Calculated properties

| Crystal | System | Theory | Remark | I_IR per cell (E ⊥ surface) [km/mol] |
|---|---|---|---|---|
| β-Si3N4(10-10) with NH2 and NH coverages of 4.5 and 4.5 nm⁻² | band of the rock of NH2 bonded to Si (2 modes per cell) at the reacting site before the step N-H* + SiMe3(NMe2) → N-SiMe3* + HNMe2, 1.3 nm² cell | r2SCAN+rVV10 | not checked against measurements | 0.1 |
| a-SiO2 terminated by OH at an areal density of 4.1 nm⁻² | band of the antisymmetric C-H stretch of CH2 bonded to C and N (the lower in wavenumber of 2 such; one mode per cell) at the reacting site before the step (O)2Hf(NEtMe)2* + H2O → (O)2Hf(NEtMe)(OH)* + HNEtMe (earlier: Hf(NEtMe)4 binds at O-H and loses NEtMe as HNEtMe, then the grafted group loses NEtMe as HNEtMe to another O-H), 1.5 nm² cell | rev-vdW-DF2 | not checked against measurements; one small patch, and a learned potential made the glass | 0.2 |
| a-InGaZnO4 terminated by OH at an areal density of 6.9 nm⁻² | band of the skeletal bend at Si bonded to two C, N and O (mixed with the skeletal bend at N bonded to two C and Si; In-O stretch of OH bonded to Ga and In; one mode per cell) at the reacting site before the step O-H* + O-SiMe2(NMe2)* → (O)2SiMe2* + HNMe2 (earlier: SiMe2(NMe2)2 binds at O-H and loses NMe2 as HNMe2), 1.2 nm² cell | r2SCAN+rVV10 | not checked against measurements; one small patch, and a learned potential made the glass; less sure, as it couples to atoms that were held | 11 |
| Si(100)-(2×1), with one OH and one H on each dimer, and every OH on the same side of the row | band of the antisymmetric Hf-Cl stretch of Cl bonded to Hf (one mode per cell) at the reacting site after the step O-H* + O-HfCl3* → (O)2HfCl2* + HCl (earlier: HfCl4 binds at O-H and loses Cl as HCl), 1.2 nm² cell | r2SCAN+rVV10 | not checked against measurements; the product may have lower forms | 10 |
| hydroxylated m-HfO2(001) surface at a bridging OH coverage of 7.6 nm⁻² | band of the bend of OH bonded to two Hf (the 2nd highest in wavenumber of 4 such; 2 modes per cell) at the reacting site before the step O-H* + (O)2HfCl2* → (O)3HfCl* + HCl (earlier: HfCl4 binds at O-H and loses Cl as HCl, then the grafted group loses Cl as HCl to another O-H; one surface proton had also moved), 1.1 nm² cell | PBEsol | not checked against measurements | 31 |